Computed values

r2SCAN+rVV10 run on CsRb2CeI8 in P2/m, #10 finished: DOS at the Fermi level (SOC included) = 0.28 per eV per atom
r²SCAN run on PdPt2Cu in R-3m, #166 finished: DOS at the Fermi level (SOC included) = 1.07 per eV per atom
r²SCAN run on U2Co3Si5 in Ibam finished: DOS at the Fermi level (SOC included) = 0.39 per eV per atom
r2SCAN+rVV10 run on SrAg3Sb2 in C2/m, #12 finished: DOS at the Fermi level (SOC included) = 0.24 per eV per atom
r2SCAN+rVV10 run on La3SbN in Cmmm, #65 finished: DOS at the Fermi level (SOC included) = 0.60 per eV per atom
r²SCAN run on SrIr2PdGa4 in R-3m, #166 finished: DOS at the Fermi level (SOC included) = 0.41 per eV per atom
r2SCAN+rVV10 run on CrPo2 in Pnnm, #58 finished: DOS at the Fermi level (SOC included) = 0.56 per eV per atom
r2SCAN+U run on Eu3Mn2CmO8 in Amm2 finished: DOS at the Fermi level (SOC included) = 1.30 per eV per atom
r²SCAN run on Ca3Au4Zn2In2 in P-3m1, #164 finished: DOS at the Fermi level (SOC included) = 0.43 per eV per atom
r²SCAN run on MgPd2Au6 in P42/mnm, #136 finished: DOS at the Fermi level (SOC included) = 0.27 per eV per atom
r²SCAN run on Ba2MgAu3Sn4 in P-4m2, #115 finished: DOS at the Fermi level (SOC included) = 0.36 per eV per atom
r²SCAN run on Mg4Ag3Au2 in C2/m, #12 finished: DOS at the Fermi level (SOC included) = 0.28 per eV per atom
r2SCAN+rVV10 run on Sc3Te4 in R3m finished: DOS at the Fermi level (SOC included) = 0.34 per eV per atom
r²SCAN run on Ru2TaGe in I4/mmm, #139 finished: DOS at the Fermi level (SOC included) = 0.44 per eV per atom
r²SCAN run on Ca8Pt2In in C2/m finished: DOS at the Fermi level (SOC included) = 0.62 per eV per atom
r²SCAN run on Hf2TiAs3 in P-3m1, #164 finished: DOS at the Fermi level (SOC included) = 0.43 per eV per atom